DFT results

ScCu2InO4 (P-3m1, No. 164) by DFT (PBE) -> unit cell dimension a 3.302 Å, c lattice constant 11.59 Å, calculated density 5.327 g/cm³, ⟨d_NN⟩ 1.927 Å, minimum first-shell coordination distance d_min of Cu 1.838 Å, distance from copper to the furthest atom in its first coordination sphere 1.857 Å
Ga4Se3S (P3m1, No. 156) by r2SCAN+D3(BJ) -> unit cell dimension a 3.710 Å, c lattice constant 31.85 Å, calculated density 4.792 g/cm³, ⟨d_NN⟩ 2.418 Å, minimum first-shell coordination distance d_min of Se 2.443 Å, distance from selenium to the furthest atom in its first coordination sphere 2.444 Å
RuFe6 (C2/m, No. 12), -1.5% uniaxial deformation along [010] by DFT (PBEsol) -> unit cell dimension a 16.39 Å, b-axis length 3.936 Å, c lattice constant 2.482 Å, calculated density 9.105 g/cm³, ⟨d_NN⟩ 2.422 Å, minimum first-shell coordination distance d_min of Ru 2.482 Å
AgCuO (Cmcm, No. 63) by DFT (PBEsol) -> unit cell dimension a 4.629 Å, b-axis length 5.866 Å, c lattice constant 5.852 Å, calculated density 7.833 g/cm³, ⟨d_NN⟩ 2.008 Å, minimum first-shell coordination distance d_min of O 1.824 Å